Computed values

a single W adatom on Ta(110) with Al in a quarter of its top layer | transition-state theory on r2SCAN+rVV10 (remark: not checked against measurements; the added element's arrangement is assumed) | rate per path of hopping in the easiest direction (25 °C) 1.6e-13 s⁻¹ | rate per path of hopping in the easiest direction (100 °C) 2e-08 s⁻¹ | rate per path of hopping in the easiest direction (250 °C) 0.013 s⁻¹ | rate per path of hopping in the easiest direction (400 °C) 22 s⁻¹
single W adatom on Zn(1 ML, pseudomorphic)/Cu(100) | transition-state theory on PBEsol with r2SCAN+rVV10's prefactor (remark: not checked against measurements; a lower route may have been missed; the adatom is metastable, as it's lower once it enters or rearranges the surface; functionals disagree on its spin; the added element's arrangement is assumed; the prefactor is assumed, and may be tenfold off) | rate per path of exchange with a surface atom (25 °C) 1.3e+10 s⁻¹ | rate per path of exchange with a surface atom (100 °C) 3.6e+10 s⁻¹
non-crystalline In–Ga–Zn oxide with [In]:[Ga]:[Zn] = 5:1:3, Zn atom (bonded to 4 O; 3.75 Å from the defect) at interstitial H (charge -1; as H on metal; nearest metals Zn at 1.7 Å, Ga at 1.7 Å, Zn at 2.8 Å, Zn at 2.9 Å and Ga at 3.1 Å) | r2SCAN (remark: not checked against measurements; a learned potential made the glass; usually not the lowest form at this charge; includes a lasting rearrangement of the glass; without the cell's charged background, about 0.2 eV higher per unit of positive charge; with the core hole its sign may differ) | initial-state Zn 1s binding-energy shift (relative to its element's mean in the defect-free film) 0.00 eV | initial-state Zn 1s binding-energy shift (relative to the same atom without the defect) -0.65 eV
Si DB backed by three C atoms near the 4H-SiC(0001)/Al2O3 interface, 0.8 Å into the 4H-SiC from interface 1, the Si face, (0001), of 4H-SiC against Al2O3, total charge 0, reaction: Si• + H2O → Si-OH + H | r2SCAN+rVV10 (remark: one path at one site in one model; an end point may not be fully relaxed; more than one step, with one saddle converged; not checked against measurements) | forward barrier 0.25 eV
PF3 adsorbed on Si-terminated CoSi2(111) | detailed balance with unit sticking on r2SCAN+rVV10//rev-vdW-DF2 (remark: the same calculation in rev-vdW-DF2 missed its lab check on binding energies) | log10 of the desorption rate constant in s⁻¹ (200 °C) -0.1 | log10 of the desorption rate constant in s⁻¹ (300 °C) 2.8 | log10 of the desorption rate constant in s⁻¹ (400 °C) 4.9
amorphous Ga-Zn-O with Ga:Zn = 1:2, O atom (bonded to 1 Ga and 2 Zn; 2.89 Å from the defect) at an O vacancy holding one H (charge +1; as H on metal; the missing O was bonded to 2 Ga and 1 Zn; nearest metals Ga at 1.8 Å, Zn at 1.9 Å, Zn at 2.5 Å, Ga at 3.2 Å and Zn at 3.6 Å) | r2SCAN (remark: not checked against measurements; a learned potential made the glass; includes a lasting rearrangement of the glass; without the cell's charged background, about 0.2 eV higher per unit of positive charge; with the core hole its sign may differ) | initial-state O 1s binding-energy shift (relative to its element's mean in the defect-free film) 0.08 eV | initial-state O 1s binding-energy shift (relative to the same atom without the defect) 0.15 eV
HCO* → CH* + O* on the Si-terminated TaSi2(10-12) surface | r2SCAN+rVV10//rev-vdW-DF2 (remark: not checked against measurements; the surface itself rearranges) | reaction energy (each species adsorbed separately) -2.02 eV
Ga2Y (space group P6/mmm, No. 191), geometry optimized at the r²SCAN level | r2SCAN (remark: the lattice has imaginary phonons at 295 K in one or more functionals) | mean Fermi velocity 7.30 ×10⁵ m/s
phosphosilicate glass with one P to eight Si (modelled as Si32P4O74), reaction P-O + NH3 → P-NH2 + H-O of one molecule with one P-O bond, at one 1.58 Å bond picked for a low transition state, with the attacked P bonded to 4 O, and the leaving O to 2 P at an angle of 132° to the bond | rev-vdW-DF2 on r2SCAN+rVV10 geometries (remark: the same calculation in r2SCAN+rVV10 missed its lab check on reaction energies; the glass is a bond-switching model) | reaction energy (from the free gas and the empty glass, negative if favourable) -0.12 eV
amorphous In2O3, In atom (bonded to 5 O at 2.06 to 2.20 Å), defect-free, quenched sample 3 | r2SCAN with semicore states (remark: such values missed their lab check, which had only other elements; a learned potential made the glass; the sign means little, as η is near 1) | quadrupole coupling C_Q of ¹¹⁵In 163 MHz
wurtzite AlN with Mg on 25% of the cation sites and Ta on 12.5% of the cation sites, (0001) film at +2% biaxial strain, one quasi-random Al30Mg12Ta6N48 cell | r2SCAN (remark: the same calculation in r2SCAN+rVV10 missed its lab check) | optical permittivity perpendicular to c 4.76 | optical permittivity along c 5.12
Ir(211) with adsorbed BF | rev-vdW-DF2 | shortest bond from adsorbate B to surface Ir 2.25 Å | B-F bond length within the adsorbate 1.34 Å
gas-phase ion-pair dissociation e⁻ + RuHCl → RuCl⁺ + H⁻ + e⁻ | r2SCAN-D4//ωB97X-D3(BJ) (remark: not checked against measurements; a ground state's spin is unsure) | thermochemical threshold energy at 0 K 9.95 eV
SiH2(NHtBu)2 adsorbed on a free sheet of graphene, adsorbed without dissociation, 0.77/nm² | r2SCAN+rVV10 | net Bader charge on the adsorbate 0.00 e | work function change on adsorption 0.19 eV
monoclinic diarsenic triselenide, tin-on-arsenic substitution, site 4e (3 × Se, mean bond length 2.42 Å) | r2SCAN+rVV10 with HSE06 band edges (remark: this method missed its lab check) | highest stable charge 1 e | lowest stable charge -1 e
AlN(10-10) slab with 4.3 HBr per nm² adsorbed on its originally bare surface, removal of one surface atom as AlBr3(g), cell area 0.93 nm² | rev-vdW-DF2//r2SCAN+rVV10 (remark: not checked against measurements; an upper bound) | removal energy (at the easiest site found, with any ligands taken from the surface) 6.95 eV